Calculated properties

rhombohedral KHBr2 in R-3m / vdW-DF2 (remark: doubtful: it relaxed to a cell whose proportions differ from the given one's by over 8%) / elastic modulus C44: -1.32 GPa
Al2TeSe4 in I4/m / PET-OMAD-S (machine-learned potential) / elastic modulus C44: 22.04 GPa / Hill-averaged Poisson ratio: 0.150 / polycrystalline longitudinal sound velocity: 3.371 km/s / transverse sound velocity v_t of the polycrystalline aggregate: 2.163 km/s / Debye temperature derived from elastic moduli: 241.8 K
tetragonal Pt2AgCu in P4mm / EAM (force field) / elastic modulus C44: 74.60 GPa / Hill-averaged Poisson ratio: 0.351 / polycrystalline longitudinal sound velocity: 3.917 km/s / transverse sound velocity v_t of the polycrystalline aggregate: 1.877 km/s / Debye temperature derived from elastic moduli: 257.9 K
tetragonal NbPdGa in I4mm / SevenNet-l3i5 (machine-learned potential) / elastic modulus C44: 54.24 GPa / Hill-averaged Poisson ratio: 0.427 / polycrystalline longitudinal sound velocity: 4.266 km/s / transverse sound velocity v_t of the polycrystalline aggregate: 1.524 km/s / Debye temperature derived from elastic moduli: 204.7 K
trigonal CoPd2In2 in P3m1 / DFT-r2SCAN (remark: doubtful) / elastic modulus C44: 31.60 GPa / Hill-averaged Poisson ratio: 0.427 / polycrystalline longitudinal sound velocity: 3.761 km/s / transverse sound velocity v_t of the polycrystalline aggregate: 1.345 km/s / Debye temperature derived from elastic moduli: 173.0 K
hexagonal Hf4ZnGaN2 in P-6m2 / SevenNet-0 (machine-learned potential) / elastic modulus C44: 53.69 GPa / Hill-averaged Poisson ratio: 0.325 / polycrystalline longitudinal sound velocity: 4.275 km/s / transverse sound velocity v_t of the polycrystalline aggregate: 2.178 km/s / Debye temperature derived from elastic moduli: 290.2 K
tetragonal AuPd5As in P4/mmm / SevenNet-0 (machine-learned potential) / elastic modulus C44: 36.48 GPa / Hill-averaged Poisson ratio: 0.392 / polycrystalline longitudinal sound velocity: 3.986 km/s / transverse sound velocity v_t of the polycrystalline aggregate: 1.679 km/s / Debye temperature derived from elastic moduli: 221.9 K
tetragonal Co4Rh in I4/m / SevenNet-l3i5 (machine-learned potential) / elastic modulus C44: 150.9 GPa / Hill-averaged Poisson ratio: 0.334 / polycrystalline longitudinal sound velocity: 5.646 km/s / transverse sound velocity v_t of the polycrystalline aggregate: 2.820 km/s / Debye temperature derived from elastic moduli: 417.9 K
tetragonal Au2HgSiTe4 in I-42m / DFT-PBEsol / elastic modulus C44: 24.30 GPa / Hill-averaged Poisson ratio: 0.369 / polycrystalline longitudinal sound velocity: 3.120 km/s / transverse sound velocity v_t of the polycrystalline aggregate: 1.420 km/s / Debye temperature derived from elastic moduli: 153.0 K
tetragonal BaHN in I4mm / SevenNet-l3i5 (machine-learned potential) / elastic modulus C44: 14.07 GPa / Hill-averaged Poisson ratio: 0.258 / polycrystalline longitudinal sound velocity: 3.692 km/s / transverse sound velocity v_t of the polycrystalline aggregate: 2.108 km/s / Debye temperature derived from elastic moduli: 263.7 K
trigonal MgYAlSn2 in P3m1 / PET-OMat-S (machine-learned potential) / elastic modulus C44: 25.68 GPa / Hill-averaged Poisson ratio: 0.281 / polycrystalline longitudinal sound velocity: 4.223 km/s / transverse sound velocity v_t of the polycrystalline aggregate: 2.330 km/s / Debye temperature derived from elastic moduli: 259.2 K
rhombohedral Y2ZnTiO6 in R-3 / SevenNet-0 (machine-learned potential) / elastic modulus C44: 39.28 GPa / Hill-averaged Poisson ratio: 0.329 / polycrystalline longitudinal sound velocity: 5.803 km/s / transverse sound velocity v_t of the polycrystalline aggregate: 2.932 km/s / Debye temperature derived from elastic moduli: 426.9 K
trigonal CaV2PdO8 in P-3 / PET-MAD-S 1.6 (machine-learned potential) / elastic modulus C44: 53.10 GPa / Hill-averaged Poisson ratio: 0.214 / polycrystalline longitudinal sound velocity: 4.823 km/s / transverse sound velocity v_t of the polycrystalline aggregate: 2.907 km/s / Debye temperature derived from elastic moduli: 404.4 K
Ta3RuCd2 in P4/mmm / PET-OMat-S (machine-learned potential) / elastic modulus C44: 87.68 GPa / Hill-averaged Poisson ratio: 0.329 / polycrystalline longitudinal sound velocity: 4.018 km/s / transverse sound velocity v_t of the polycrystalline aggregate: 2.026 km/s / Debye temperature derived from elastic moduli: 257.3 K
hexagonal KBrF2 in P63/mmc / DFT-HSE06 / elastic modulus C44: -0.24 GPa
HfZrCTe in P63mc / PET-MAD-S 1.6 (machine-learned potential) / elastic modulus C44: 104.6 GPa / Hill-averaged Poisson ratio: 0.210 / polycrystalline longitudinal sound velocity: 5.276 km/s / transverse sound velocity v_t of the polycrystalline aggregate: 3.198 km/s / Debye temperature derived from elastic moduli: 403.1 K
rhombohedral CdTlSbTe in R3m / PET-OMat-S (machine-learned potential) / elastic modulus C44: 10.51 GPa / Hill-averaged Poisson ratio: 0.329 / polycrystalline longitudinal sound velocity: 2.806 km/s / transverse sound velocity v_t of the polycrystalline aggregate: 1.415 km/s / Debye temperature derived from elastic moduli: 140.5 K
rhombohedral Tl2CdPbBr6 in R3 / SevenNet-l3i5 (machine-learned potential) / elastic modulus C44: 5.55 GPa / Hill-averaged Poisson ratio: 0.424 / polycrystalline longitudinal sound velocity: 2.130 km/s / transverse sound velocity v_t of the polycrystalline aggregate: 0.775 km/s / Debye temperature derived from elastic moduli: 78.55 K
NiAs-type IrSn in P63/mmc / PET-OMAD-S (machine-learned potential) / elastic modulus C44: 104.3 GPa / Hill-averaged Poisson ratio: 0.360 / polycrystalline longitudinal sound velocity: 4.157 km/s / transverse sound velocity v_t of the polycrystalline aggregate: 1.943 km/s / Debye temperature derived from elastic moduli: 243.4 K
tetragonal Hf2RuPd in P4/mmm / PET-OMat-S (machine-learned potential) / elastic modulus C44: 57.86 GPa / Hill-averaged Poisson ratio: 0.363 / polycrystalline longitudinal sound velocity: 4.186 km/s / transverse sound velocity v_t of the polycrystalline aggregate: 1.939 km/s / Debye temperature derived from elastic moduli: 249.4 K
tetragonal RuPtAl2 in P4/mmm / MACE-MPA-0 (machine-learned potential) / elastic modulus C44: 113.3 GPa / Hill-averaged Poisson ratio: 0.297 / polycrystalline longitudinal sound velocity: 5.849 km/s / transverse sound velocity v_t of the polycrystalline aggregate: 3.141 km/s / Debye temperature derived from elastic moduli: 434.4 K
SrLa2Zn3 in P4/mmm / PET-MAD-S 1.6 (machine-learned potential) / elastic modulus C44: 22.24 GPa / Hill-averaged Poisson ratio: 0.297 / polycrystalline longitudinal sound velocity: 3.284 km/s / transverse sound velocity v_t of the polycrystalline aggregate: 1.765 km/s / Debye temperature derived from elastic moduli: 194.9 K
hexagonal ordered PrCuGe0.5Sn0.5 in P-6m2 / SevenNet-l3i5 (machine-learned potential) / elastic modulus C44: 31.81 GPa / Hill-averaged Poisson ratio: 0.316 / polycrystalline longitudinal sound velocity: 3.806 km/s / transverse sound velocity v_t of the polycrystalline aggregate: 1.972 km/s / Debye temperature derived from elastic moduli: 231.8 K
tetragonal Au5InSb in P4/mmm / PET-OMat-S (machine-learned potential) / elastic modulus C44: 9.13 GPa / Hill-averaged Poisson ratio: 0.460 / polycrystalline longitudinal sound velocity: 2.657 km/s / transverse sound velocity v_t of the polycrystalline aggregate: 0.722 km/s / Debye temperature derived from elastic moduli: 88.96 K
tetragonal CuAu2In in P4/mmm / PET-OMAD-S (machine-learned potential) / elastic modulus C44: 31.51 GPa / Hill-averaged Poisson ratio: 0.432 / polycrystalline longitudinal sound velocity: 3.209 km/s / transverse sound velocity v_t of the polycrystalline aggregate: 1.107 km/s / Debye temperature derived from elastic moduli: 146.9 K
tetragonal CsIF in I4/mmm / PET-MAD-S 1.6 (machine-learned potential) / elastic modulus C44: 3.56 GPa / Hill-averaged Poisson ratio: 0.337 / polycrystalline longitudinal sound velocity: 2.457 km/s / transverse sound velocity v_t of the polycrystalline aggregate: 1.218 km/s / Debye temperature derived from elastic moduli: 125.1 K
tetragonal MgSc2Sn in P4/mmm / PET-OMat-S (machine-learned potential) / elastic modulus C44: 54.80 GPa / Hill-averaged Poisson ratio: 0.250 / polycrystalline longitudinal sound velocity: 5.155 km/s / transverse sound velocity v_t of the polycrystalline aggregate: 2.976 km/s / Debye temperature derived from elastic moduli: 349.2 K
tetragonal YCo2SiSb in I4mm / SevenNet-l3i5 (machine-learned potential) / elastic modulus C44: 52.37 GPa / Hill-averaged Poisson ratio: 0.330 / polycrystalline longitudinal sound velocity: 5.016 km/s / transverse sound velocity v_t of the polycrystalline aggregate: 2.526 km/s / Debye temperature derived from elastic moduli: 330.2 K
tetragonal TiVCo2As2 in P-4m2 / PET-OMat-S (machine-learned potential) / elastic modulus C44: 82.34 GPa / Hill-averaged Poisson ratio: 0.271 / polycrystalline longitudinal sound velocity: 5.962 km/s / transverse sound velocity v_t of the polycrystalline aggregate: 3.340 km/s / Debye temperature derived from elastic moduli: 454.8 K
rhombohedral Hf2WGa3 in R-3m / PET-OMAD-S (machine-learned potential) / elastic modulus C44: 98.89 GPa / Hill-averaged Poisson ratio: 0.265 / polycrystalline longitudinal sound velocity: 4.510 km/s / transverse sound velocity v_t of the polycrystalline aggregate: 2.551 km/s / Debye temperature derived from elastic moduli: 330.2 K
tetragonal PtAu2Cu4 in I4/mmm / MACE-MPA-0 (machine-learned potential) / elastic modulus C44: 70.68 GPa / Hill-averaged Poisson ratio: 0.337 / polycrystalline longitudinal sound velocity: 3.893 km/s / transverse sound velocity v_t of the polycrystalline aggregate: 1.932 km/s / Debye temperature derived from elastic moduli: 257.2 K
tetragonal IrPdNi2Ge2 in P4mm / MACE-MPA-0 (machine-learned potential) / elastic modulus C44: 25.30 GPa / Hill-averaged Poisson ratio: 0.408 / polycrystalline longitudinal sound velocity: 4.491 km/s / transverse sound velocity v_t of the polycrystalline aggregate: 1.772 km/s / Debye temperature derived from elastic moduli: 250.7 K